Simulation summary

formula	symmetry	theory	result
TlPbInF6	Imma, No. 74	DFT (r2SCAN)	F 2p orbital occupancy per atom 5.6; occupied F 2p band center relative to the valence band maximum -2.65 eV
La4RuN	C2/m	r2SCAN+rVV10	La 5d orbital occupancy per atom 1.9; occupied La 5d band centre relative to EF -1.86 eV; La 4f orbital occupancy per atom 0.2; occupied La 4f band centre relative to EF -1.96 eV; Ru 4d orbital occupancy per atom 7.3; occupied Ru 4d band centre relative to EF -2.33 eV
La2YTe3	Immm	r2SCAN+rVV10	La 5d orbital occupancy per atom 2.3; La 4f orbital occupancy per atom 0.2; occupied La 4f band centre relative to EF -1.96 eV; Y 4d orbital occupancy per atom 2.1; Te 5s orbital occupancy per atom 1.6; occupied Te 5s band centre relative to EF -12.47 eV
MoMn2P	Cmcm, No. 63	DFT (r2SCAN)	Mo 4d orbital occupancy per atom 5.5; occupied Mo 4d band centre relative to EF -2.56 eV; Mn 3d orbital occupancy per atom 5.8; occupied Mn 3d band centre relative to EF -2.47 eV; P 3p orbital occupancy per atom 3.8; occupied P 3p band centre relative to EF -5.46 eV
Na2SnGeO5	P4/nmm, No. 129	DFT (r2SCAN)	Sn 5s orbital occupancy per atom 0.7; occupied Sn 5s band center relative to the valence band maximum -6.02 eV; Sn 5p orbital occupancy per atom 0.9; occupied Sn 5p band center relative to the valence band maximum -3.27 eV; Ge 4s orbital occupancy per atom 0.5; occupied Ge 4s band center relative to the valence band maximum -6.98 eV
La3Pd2In3	C2/m, No. 12	DFT (r2SCAN)	La 5d orbital occupancy per atom 2.1; occupied La 5d band centre relative to EF -2.08 eV; La 4f orbital occupancy per atom 0.2; occupied La 4f band centre relative to EF -1.67 eV; Pd 4d orbital occupancy per atom 9.2; occupied Pd 4d band centre relative to EF -3.49 eV
KIrIn3	Pm-3m	DFT (r2SCAN)	K 3p orbital occupancy per atom 6.0; occupied K 3p band centre relative to EF -16.05 eV; Ir 5d orbital occupancy per atom 8.1; occupied Ir 5d band centre relative to EF -3.39 eV; In 5s orbital occupancy per atom 1.3; occupied In 5s band centre relative to EF -6.05 eV
K4BaSi3O9	Ama2, No. 40	DFT (r2SCAN)	K 3p orbital occupancy per atom 6.0; occupied K 3p band center relative to the valence band maximum -11.73 eV; Ba 5p orbital occupancy per atom 5.9; occupied Ba 5p band center relative to the valence band maximum -10.13 eV; Si 3p orbital occupancy per atom 1.0; occupied Si 3p band center relative to the valence band maximum -3.86 eV
Y6Si2Te3S	C2/m, No. 12	r2SCAN+rVV10	Y 4d orbital occupancy per atom 2.1; occupied Y 4d band centre relative to EF -3.09 eV; Si 3p orbital occupancy per atom 3.3; occupied Si 3p band centre relative to EF -1.89 eV; Te 5s orbital occupancy per atom 1.6; occupied Te 5s band centre relative to EF -12.31 eV
K2ScNpSe4	P2/m, No. 10	r2SCAN+rVV10	Se 4p orbital occupancy per atom 4.8; occupied Se 4p band center relative to the valence band maximum -3.15 eV
Pt2MnGa	P4/mmm	DFT (r2SCAN)	Ga 4p orbital occupancy per atom 2.4; occupied Ga 4p band centre relative to EF -4.85 eV
Y3Rh4Si4	Immm, No. 71	DFT (r2SCAN)	Y 4d orbital occupancy per atom 1.9; occupied Y 4d band centre relative to EF -2.70 eV; Rh 4d orbital occupancy per atom 8.4; occupied Rh 4d band centre relative to EF -3.05 eV; Si 3p orbital occupancy per atom 2.9; occupied Si 3p band centre relative to EF -3.48 eV